Compound & Symmetry & Theory & Result \\
\hline
C13H14ClNO7S & P-1 & r2SCAN+rVV10 & nitrogen electric field gradient (V$_{zz}$) 6.02 ×10²¹ V/m²; electric field gradient asymmetry η at the nitrogen nucleus 0.86; absolute value of eQV_zz/h at the nitrogen nucleus 2.97 MHz; frequency of the uppermost N NQR line 2.87 MHz; sulfur electric field gradient (V$_{zz}$) 4.63 ×10²¹ V/m²; electric field gradient asymmetry η at the sulfur nucleus 0.23 \\
LaCrFe$_{11}$ & Imm2 & DFT (r2SCAN) & La-5d N(E$_F$) per eV per La atom 0.43; La-4f N(E$_F$) per eV per La atom 0.055; Cr-3d N(E$_F$) per eV per Cr atom 0.48; Fe-3d N(E$_F$) per eV per Fe atom 0.52 \\
CsBa$_2$UO$_5$ & Immm & r2SCAN+U & cesium electric field gradient (V$_{zz}$) 16.0 ×10²¹ V/m²; electric field gradient asymmetry η at the cesium nucleus 0.28; absolute value of eQV_zz/h at the cesium nucleus 1.33 MHz; frequency of the uppermost Cs NQR line 0.282 MHz; barium electric field gradient (V$_{zz}$) 9.79 ×10²¹ V/m²; electric field gradient asymmetry η at the barium nucleus 0.29 \\
La$_8$RuAu$_2$C & P-1 & DFT (r2SCAN) & computed E$_g$ 0.00 eV \\